Calculated properties

strontium ruthenium germanide (SrRuGe3) [I4mm], (100) slab, 11.1 Å thick layer / r²SCAN+SOC / surface energy: 0.94 J/m2
indium dibromide(001) [Pnna], 10.3 Å thick layer / HSE / surface energy: 0.02 J/m2
Ti6GeSi2 [P-62m], (10-10) surface, 11.9 Å film / PET-OMat-S (machine-learned potential) / surface energy: 2.15 J/m2
Sc4CNO2(100) [I4/mmm], 11.2 Å thick layer / HISS (remark: doubtful: it includes the strain energy of another functional's geometry) / surface energy: 1.21 J/m2
La-Ir compound LaIr [P63/mmc], (10-10) slab, 7.7 Å thick layer / HSE (remark: doubtful: it includes the strain energy of another functional's geometry) / surface energy: 0.95 J/m2
TiB [Cmcm], (100) surface, 4.9 Å film / HSE (remark: doubtful: it includes the strain energy of another functional's geometry) / surface energy: 3.62 J/m2
Y-Co-Ga compound Y2Co2Ga [Cmmm], (100) slab, 7.4 Å thick layer / MACE-MPA-0 (machine-learned potential) / surface energy: 1.32 J/m2
W-Co compound WCo [R-3m], (10-10) slab, 5.4 Å thick layer / EAM (force field) / surface energy: 2.32 J/m2
scandium silver arsenide (ScAgAs2) [P4/nmm], (101) slab, 10.7 Å thick layer / HSEsol (remark: doubtful: it includes the strain energy of another functional's geometry) / surface energy: 1.15 J/m2
Mg2La3In [P4/mmm], (101) surface, 14.8 Å film / MS-B86bl (remark: doubtful: it includes the strain energy of another functional's geometry) / surface energy: 0.85 J/m2
Co-Au-Cu-Sn compound CoAu2CuSn4 [P3m1], (11-20) slab, 10.3 Å thick layer / MS1 (remark: doubtful: it includes the strain energy of another functional's geometry) / surface energy: 1.00 J/m2
Ca-Mg-La compound Ca3Mg4La [P4/mmm], (110) slab, 13.8 Å thick layer / HSE (remark: doubtful: it includes the strain energy of another functional's geometry) / surface energy: 0.65 J/m2
Hf-Ta compound Hf2Ta3 [C2/m], (001) slab, 14.5 Å thick layer / r²SCAN+rVV10+SOC (remark: doubtful: it includes the strain energy of another functional's geometry) / surface energy: 2.55 J/m2
MgHfNiCu [F-43m], (110) surface, 4.4 Å film / SevenNet-0 (machine-learned potential) / surface energy: 1.36 J/m2
VHfTaO6 [P42nm], (100) surface, 7.1 Å film / GGA-PBEsol / surface energy: 1.24 J/m2
Ni-Fe compound Ni3Fe [R-3m], (11-20) slab, 6.2 Å thick layer / GGA-PBEsol / surface energy: 2.69 J/m2